ZrHfSi2O8 (I-4m2) by r2SCAN -> energy of mixing ΔE_mix (reference states: ZrSiO4 and HfSiO4, both in space group I41/amd) 0.294 meV/atom